B2GP-PLYP-D3(BJ)//ωB97X-D3(BJ) gives gaseous NbO(OMe) (name: methoxooxoniobium) (remark: the singlet is spin-contaminated, so the true gap is probably about twice this) a relative electronic energy of the singlet (triplet = 0) of 0.17 eV.

r2SCAN-D4//ωB97X-D3(BJ) predicts that gaseous Ge(OMe)⁻ (triplet, anion of: methoxogermanium) (remark: the singlet is spin-contaminated, so the true gap is probably about twice this) has a relative electronic energy of the singlet (triplet = 0) of 0.18 eV.

r2SCAN-D4//ωB97X-D3(BJ) gives gaseous VCl2⁺ (triplet, cation of: vanadium dichloride) (remark: the singlet is spin-contaminated, so the true gap is probably about twice this) a relative electronic energy of the singlet (triplet = 0) of 0.31 eV.

B2GP-PLYP-D3(BJ)//ωB97X-D3(BJ) predicts that gaseous RuHF2⁺ (triplet, cation of: difluorohydridoruthenium) (remark: the singlet is spin-contaminated, so the true gap is probably about twice this) has a relative electronic energy of the singlet (triplet = 0) of 0.35 eV.

ωB97M-V//ωB97X-D3(BJ) predicts that gaseous CuF2⁺ (triplet, cation of: copper difluoride) (remark: the singlet is spin-contaminated, so the true gap is probably about twice this; a ground state's spin is unsure) has a relative electronic energy of the singlet (triplet = 0) of 0.21 eV.

B2GP-PLYP-D3(BJ)//ωB97X-D3(BJ) predicts that gaseous Re(OH)2⁺ (triplet, cation of: dihydroxorhenium) (remark: the singlet is spin-contaminated, so the true gap is probably about twice this; a ground state's spin is unsure) has a relative electronic energy of the singlet (triplet = 0) of 0.23 eV.

ωB97M-V//ωB97X-D3(BJ) predicts that gaseous WS (name: tungsten monosulfide) (remark: the singlet is spin-contaminated, so the true gap is probably about twice this; a ground state's spin is unsure) has a relative electronic energy of the singlet (triplet = 0) of 0.41 eV.

B2GP-PLYP-D3(BJ)//ωB97X-D3(BJ) gives gaseous Cu(CO)2⁻ (triplet, anion of: dicarbonylcopper) (remark: the singlet is spin-contaminated, so the true gap is probably about twice this) a relative electronic energy of the singlet (triplet = 0) of 0.44 eV.

PBE0-D3(BJ)//ωB97X-D3(BJ) predicts that gaseous V(NMe2)4⁻ (triplet, anion of: tetrakis(dimethylamido)vanadium) (remark: the singlet is spin-contaminated, so the true gap is probably about twice this) has a relative electronic energy of the singlet (triplet = 0) of 0.42 eV.

PBE0-D3(BJ)//ωB97X-D3(BJ) gives gaseous SiF(NH3)⁻ (triplet, in loosely held pieces, anion of: amminefluorosilicon) (remark: the singlet is spin-contaminated, so the true gap is probably about twice this) a relative electronic energy of the singlet (triplet = 0) of 0.20 eV.

r2SCAN-D4//ωB97X-D3(BJ) gives gaseous Ti(SH)2 (name: bis(sulfanyl)titanium) (remark: the singlet is spin-contaminated, so the true gap is probably about twice this) a relative electronic energy of the singlet (triplet = 0) of 0.43 eV.

B2GP-PLYP-D3(BJ)//ωB97X-D3(BJ) predicts that gaseous HfCl(NH3)⁻ (triplet, anion of: amminechlorohafnium) (remark: the singlet is spin-contaminated, so the true gap is probably about twice this; a ground state's spin is unsure; more diffuse functions might bind the anion more) has a relative electronic energy of the singlet (triplet = 0) of 0.03 eV.